First-principles data

According to DFT (r2SCAN), manganese on the copper site (Mn_Cu) (site 4 of 5) in Cu5Pt6 (P1) (substituted fraction x = 1/15) has a density of states within about 0.4 eV of the Fermi level of 0.661 states/eV per atom, a spin polarisation near the Fermi level of 1.10 %, a net spin moment of the cell of 4.805 μB and a largest spin moment on one atom of 4.115 μB.
According to N12, zinc on the indium site (Zn_In) in InV4C2Sb (P-6m2) (substituted fraction x = 1/4) has a density of states within about 0.4 eV of the Fermi level of 0.818 states/eV per atom.
At the OFR2 level, Si substituting for C in Ta2AlC MAX phase (P63/mmc) (1 in 8) shows a density of states within about 0.4 eV of the Fermi level of 0.340 states/eV per atom.
At the DFT (PBEsol) level, silicon on the germanium site (Si_Ge) in tantalum digermanide (P3212) (substituted fraction x = 1/18) shows a density of states within about 0.4 eV of the Fermi level of 0.322 states/eV per atom.
At the DFT (PBEsol) level, rhombohedral barium bismuthate (R-3) shows a density of states within about 0.4 eV of the Fermi level of 0.073 states/eV per atom.
At the hybrid DFT (HSE06) level, a neutral Cu-on-Ir antisite in Mg4IrCu3 (P4/mmm) (32-atom cell) shows a density of states within about 0.4 eV of the Fermi level of 0.284 states/eV per atom.
At the DFT (r2SCAN) level, a neutral hydrogen interstitial (H_i) in AuPd2Mn (P4/mmm) (calculated in a cell of 32 atoms) shows a density of states within about 0.4 eV of the Fermi level of 0.341 states/eV per atom, a spin polarisation near the Fermi level of -0.32 %, a net spin moment of the cell of 36.26 μB and a largest spin moment on one atom of 4.315 μB.
According to DFT (PBEsol), Cs substituting for Ba (8-fold site) in Ba3Mn2S6 (Fmmm) (1 in 9) has a density of states within about 0.4 eV of the Fermi level of 0.359 states/eV per atom, a spin polarisation near the Fermi level of 67.75 %, a net spin moment of the cell of 23.58 μB and a largest spin moment on one atom of 3.377 μB.
According to DFT (PBEsol), AgZn (Fd-3m) has a density of states within about 0.4 eV of the Fermi level of 0.262 states/eV per atom.
According to r²SCAN+rVV10, Sn2Au2Sb (Cmc21) has a density of states within about 0.4 eV of the Fermi level of 0.380 states/eV per atom.
At the DFT (r2SCAN) level, Ti3La4LiO12 (P-1) shows a density of states within about 0.4 eV of the Fermi level of 0.182 states/eV per atom, a spin polarisation near the Fermi level of 61.70 % and a largest spin moment on one atom of 0.418 μB.
At the hybrid DFT (HSE06) level, nitrogen on the oxygen site (N_O) in Zr3C2O (C2/m) (substituted fraction x = 1/6) shows a density of states within about 0.4 eV of the Fermi level of 0.206 states/eV per atom.
At the DFT (r2SCAN) level, tin on the germanium site (Sn_Ge) in YMgGe (I4/mmm) (substituted fraction x = 1/10) shows a density of states within about 0.4 eV of the Fermi level of 0.317 states/eV per atom.
According to DFT (PBEsol), Ga2Ag3Sr (C2/m) has a density of states within about 0.4 eV of the Fermi level of 0.442 states/eV per atom.
According to MS-PBEl, a neutral aluminum antisite on the phosphorus site (Al_P) in AlGa4N4P (Imm2) (calculated in a cell of 50 atoms) has a density of states within about 0.4 eV of the Fermi level of 0.082 states/eV per atom.
According to OFR2, a neutral nitrogen interstitial (N_i) in Ti5Si3O (P63/mcm) (calculated in a cell of 36 atoms) has a density of states within about 0.4 eV of the Fermi level of 0.506 states/eV per atom.
At the DFT (PBEsol) level, VTiHfSi2Ge (Pmmn) shows a density of states within about 0.4 eV of the Fermi level of 0.697 states/eV per atom and a highest zone-centre vibration of the computed cell of 383.8 cm⁻¹.
According to DFT (PBEsol), Mo5Ta4 (Fmmm) has a density of states within about 0.4 eV of the Fermi level of 0.607 states/eV per atom.
According to BEEF-vdW, CuTi3 (P4/mmm) (remark: doubtful: the average over energy may be far from the value at the Fermi level itself, and can even change the other way) has a density of states within about 0.4 eV of the Fermi level of 1.068 states/eV per atom.
According to DFT (PBEsol), gallium on the titanium site (Ga_Ti) in WTiO5 (Pmm2) (dopant: Ga, 12.5%) has a density of states within about 0.4 eV of the Fermi level of 0.231 states/eV per atom.
At the DFT (LDA) level, CuPt7 (Fm-3m) shows a density of states within about 0.4 eV of the Fermi level of 1.133 states/eV per atom.
At the optB88-vdW level, a neutral bismuth vacancy (V_Bi) in BiCuBa (P-6m2) (calculated in a cell of 24 atoms) shows a density of states within about 0.4 eV of the Fermi level of 0.297 states/eV per atom.
According to DFT (LDA), magnesium on the copper site (Mg_Cu) in SnHgCu2S2Te2 (C2) (substituted fraction x = 1/8) has a density of states within about 0.4 eV of the Fermi level of 0.221 states/eV per atom.
At the r²SCAN-L level, WNbTa2Se8 (Pmm2) shows a density of states within about 0.4 eV of the Fermi level of 0.561 states/eV per atom.
According to DFT (PBEsol), zirconium on the tantalum site (Zr_Ta) in D022 tantalum trialuminide (I4/mmm) (dopant: Zr, 11.1%) has a density of states within about 0.4 eV of the Fermi level of 0.206 states/eV per atom.
According to DFT (PBEsol), a neutral titanium vacancy (V_Ti) (next to 4 Rh and 10 Ti) in RhTi2 (Cmcm) (calculated in a cell of 36 atoms) has a density of states within about 0.4 eV of the Fermi level of 0.956 states/eV per atom.
According to hybrid DFT (HSE06), cadmium on the gallium site (Cd_Ga) (site 2 of 3) in Ga6Mn (Cmcm) (substituted fraction x = 1/24) has a density of states within about 0.4 eV of the Fermi level of 0.218 states/eV per atom.
According to HISS, a neutral antimony vacancy (V_Sb) (site 2 of 2) in BiSb2GaTe6 (Cm) (calculated in a cell of 30 atoms) has a density of states within about 0.4 eV of the Fermi level of 0.314 states/eV per atom.
According to DFT (r2SCAN), a neutral nitrogen interstitial (N_i) in AuPt8 (I4/mmm) (calculated in a cell of 27 atoms) has a density of states within about 0.4 eV of the Fermi level of 1.202 states/eV per atom.
At the DFT (LDA) level, a neutral Ni-on-Hf antisite (15-fold site) in Hf5IrNi2 (Fmmm) (32-atom cell) shows a density of states within about 0.4 eV of the Fermi level of 0.967 states/eV per atom.
At the HSE03 level, germanium on the aluminum site (Ge_Al) in AlPtRh2 (I-4m2) (substituted fraction x = 1/8) shows a density of states within about 0.4 eV of the Fermi level of 0.819 states/eV per atom.
At the optB88-vdW level, CuPt3Ca2 (R-3m) shows a density of states within about 0.4 eV of the Fermi level of 0.509 states/eV per atom.